HgGa$_{2}$Se$_{2}$ in R-3m / DFT-LDA / electron effective mass m*: 0.23 m_0